DFT results

amorphous indium gallium oxide with an atomic In:Ga ratio of 1:5, Ga atom (bonded to 4 O; 3.22 Å from the defect) at an O vacancy holding one H (charge +1; as H on metal; the missing O was bonded to 1 In and 2 Ga; nearest metals Ga at 1.7 Å, In at 2.1 Å, Ga at 2.3 Å, Ga at 3.2 Å and Ga at 3.4 Å); HSE06 on r2SCAN geometries (remark: such values missed their lab check; a learned potential made the glass); quadrupole coupling C_Q of ⁷¹Ga: -6.8 MHz
Cl/Al(110) at a coverage of 13.3 atoms/nm², recoil ejection of AlCl from the surface, kick along the outward normal to the group fragment of 1 Al and 1 Cl as a whole with ligands that it shared with its neighbours, which has 6 Al-Al and 1 Cl-Al bonds to the surface and whose Al lies 5.69 Å below the highest atom, 0.90 nm² cell at 0 K, one trajectory after a recoil of 6.039 eV, the departing fragment being the kicked atoms with any ligands that hung on them, less any that have broken away; r2SCAN molecular dynamics (remark: may be off, as the trajectory didn't conserve energy well); magnetic moment within the departing fragment's atomic spheres (at 1067.74 fs): 0.00 μB; magnetic moment within the departing fragment's atomic spheres (at 1098.91 fs): 0.00 μB; magnetic moment within the departing fragment's atomic spheres (at 1145.66 fs): 0.00 μB
amorphous In-Ga-Zn-O (In:Ga:Zn = 1:3:6), O atom (bonded to 1 In, 1 Ga and 1 Zn; 3.90 Å from the defect) at interstitial H (charge -1; as a hydroxyl; nearest metals Ga at 2.3 Å, Zn at 2.3 Å, Zn at 2.6 Å, Zn at 2.7 Å and Zn at 2.8 Å); r²SCAN (remark: such values missed their lab check; a learned potential made the glass; metals trap two of the electrons, and in HSE06 such forms are almost never as stable as charge +1); quadrupole coupling C_Q of ¹⁷O: 5.90 MHz; field-gradient asymmetry η: 0.66
HfZrO₄ in Pc, monoclinic, (Al(Hf)–Hᵢ) defect complex, polar orthorhombic phase, Hf and Zr in alternate (001) planes, charge +1, spin 1/2, about C1 symmetry, nucleus: O with 2 Zr at 2.13 to 2.33 Å and 2 Hf at 2.17 to 2.22 Å, 2.75 Å from the atom with the most spin; HSE (remark: a lower, rearranged state exists); principal ¹⁷O hyperfine value (smallest in size): -0.88 MHz; principal ¹⁷O hyperfine value (middle in size): -0.97 MHz; principal ¹⁷O hyperfine value (largest in size): -12.8 MHz; core-polarization part of the isotropic ¹⁷O hyperfine coupling: 3.05 MHz